Compound, Symmetry, Theory, Remark, Energy of mixing from Au3Ag and Ni3Ag in the Pmm2 structure [meV/atom]
NiAu2Ag, Cm, HISS, "doubtful: the cells may be in different spin or electronic states, so their differences needn't come from the stated change", 211.3